| compound | symmetry | case | method | remark | result |
|---|---|---|---|---|---|
| BaMg2Tl(110) | Fm-3m, No. 225 | t_film = 10.8 Å | PBE+D3(BJ) | doubtful | electronic density of states near the Fermi level (within about 0.2 eV) 0.627 states/eV per atom |
| SnSi2Ge3 | P3m1, No. 156 | - | LDA | doubtful | electronic density of states near the Fermi level (within about 0.2 eV) 0.039 states/eV per atom |
| Al2Cu | P-3m1 | (0001) surface, 12.4 Å film | PBEsol | - | electronic density of states near the Fermi level (within about 0.2 eV) 0.426 states/eV per atom |
| Pt2SiGe(010) | Pmc21, No. 26 | t_film = 18.3 Å | PBE | - | electronic density of states near the Fermi level (within about 0.2 eV) 0.412 states/eV per atom |
| E-phase TiNiSi(010) | - | t_film = 7.3 Å | LDA | - | electronic density of states near the Fermi level (within about 0.2 eV) 1.058 states/eV per atom |
| face-centered cubic gold(111) | - | t_film = 11.8 Å | revPBE | - | electronic density of states near the Fermi level (within about 0.2 eV) 0.305 states/eV per atom |
| HfTa2Ge2Si4 | - | (001) slab, with a thickness of about 13 Å, orientation given in the ordered crystal's own axes | rSCAN | - | electronic density of states near the Fermi level (within about 0.2 eV) 0.433 states/eV per atom |
| In (indium) | Cmce, No. 64 | (001) surface plane, t_film = 5.1 Å | PBE | doubtful | electronic density of states near the Fermi level (within about 0.2 eV) 0.530 states/eV per atom |
| theta-tantalum mononitride(11-20) | P-6m2, No. 187 | t_film = 10.2 Å | LDA (VWN) | - | electronic density of states near the Fermi level (within about 0.2 eV) 0.434 states/eV per atom |
| delafossite PdCoO2(11-20) | - | t_film = 7.2 Å | PBE | - | electronic density of states near the Fermi level (within about 0.2 eV) 0.548 states/eV per atom |
| PtTe | R-3m, No. 166 | - | PW91 | - | electronic density of states near the Fermi level (within about 0.2 eV) 0.465 states/eV per atom; avg. Fermi velocity v_F 8.158 10⁵ m/s |
| Hf3Ge2(100) | P4/mbm, No. 127 | t_film = 7.2 Å | PBE | - | electronic density of states near the Fermi level (within about 0.2 eV) 1.112 states/eV per atom |
| Mo3Al(010) | Immm, No. 71 | t_film = 4.4 Å | LDA | - | electronic density of states near the Fermi level (within about 0.2 eV) 1.105 states/eV per atom |
| hexagonal close-packed lutetium(0001) | - | t_film = 8.0 Å | PBEsol | - | electronic density of states near the Fermi level (within about 0.2 eV) 2.125 states/eV per atom |
| NiCu(11-20) | P-6m2, No. 187 | t_film = 6.2 Å | r2SCAN | - | electronic density of states near the Fermi level (within about 0.2 eV) 0.818 states/eV per atom; spin polarization around the Fermi energy -59.64 %; largest local magnetic moment (spin contribution) 0.803 μB |
| ZrN (zirconium mononitride) | P63/mmc, No. 194 | (11-20) surface plane, t_film = 11.1 Å | PBEsol | - | electronic density of states near the Fermi level (within about 0.2 eV) 0.560 states/eV per atom |
| TaZrS4 | P2/m, No. 10 | - | LDA | - | electronic density of states near the Fermi level (within about 0.2 eV) 0.346 states/eV per atom |
| LaGa2 | P6/mmm, No. 191 | - | LDA | - | electronic density of states near the Fermi level (within about 0.2 eV) 0.559 states/eV per atom; avg. Fermi velocity v_F 4.616 10⁵ m/s |
| MgSnS2 | P4/mmm | - | LDA | - | electronic density of states near the Fermi level (within about 0.2 eV) 0.063 states/eV per atom |
| IrCu5 | C2/m, No. 12 | - | r2SCAN | - | electronic density of states near the Fermi level (within about 0.2 eV) 0.538 states/eV per atom |
| TaMo4 | - | (0001) slab, ~14 Å thick ({111} of the parent cubic lattice), outermost Mo replaced by Re | r2SCAN | doubtful | electronic density of states near the Fermi level (within about 0.2 eV) 0.650 states/eV per atom |
| fully lithiated graphite (LiC6) | - | (10-10) surface plane, t_film = 11.2 Å | r2SCAN | - | electronic density of states near the Fermi level (within about 0.2 eV) 0.258 states/eV per atom |
| TaSiC2 | P63mc, No. 186 | - | PBE | - | electronic density of states near the Fermi level (within about 0.2 eV) 0.341 states/eV per atom |
| Co2ZrSi2 | I4/mmm, No. 139 | - | PBE | - | electronic density of states near the Fermi level (within about 0.2 eV) 0.507 states/eV per atom |
| Ti (titanium) | - | (10-10) slab, thickness ≈ 13 Å, Co substituted for the outermost Ti | PBEsol | - | electronic density of states near the Fermi level (within about 0.2 eV) 1.202 states/eV per atom |
| BaMn2Sb2 | I4/mmm | (101) surface, 4.2 Å film | PBEsol | not the ground state; doubtful | electronic density of states near the Fermi level (within about 0.2 eV) 0.835 states/eV per atom |
| Ti3Sn2Sb2(001) | C2/m, No. 12 | t_film = 10.7 Å | PBEsol | - | electronic density of states near the Fermi level (within about 0.2 eV) 0.854 states/eV per atom |
| hexagonal tantalum disilicide(0001) | - | t_film = 8.7 Å | PBEsol | - | electronic density of states near the Fermi level (within about 0.2 eV) 0.767 states/eV per atom |
| hcp zinc | - | - | WC | - | electronic density of states near the Fermi level (within about 0.2 eV) 0.196 states/eV per atom; avg. Fermi velocity v_F 13.99 10⁵ m/s |
| EuAl4(100) | I4/mmm, No. 139 | t_film = 4.3 Å | LDA | doubtful | electronic density of states near the Fermi level (within about 0.2 eV) 1.146 states/eV per atom; spin polarization around the Fermi energy 44.21 % |
| ZrTe2 (zirconium ditelluride) | P-3m1, No. 164 | - | LDA | - | electronic density of states near the Fermi level (within about 0.2 eV) 0.338 states/eV per atom; avg. Fermi velocity v_F 5.634 10⁵ m/s |
| WMoC2(10-10) | P-3m1, No. 164 | t_film = 5.1 Å | PBEsol | - | electronic density of states near the Fermi level (within about 0.2 eV) 0.677 states/eV per atom |